Calculations on monoclinic LaCuS2 (No. 14) with r2SCAN meta-GGA yield an average La Bader charge of 1.89 e, an average Cu Bader charge of 0.45 e and an average S Bader charge of -1.17 e.
Calculations on cubic TaNb6Sb (No. 200) with r2SCAN meta-GGA yield a plasma energy of 1.93 eV, a √⟨v_F²⟩ of 2.49 ×10⁵ m/s and an interconnect figure of merit ρλ of 36.1 ×10⁻¹⁶ Ω m².